Simulation summary

chalcopyrite-type LiPN2 by r²SCAN → net spin moment 0.0 Bohr magnetons per atom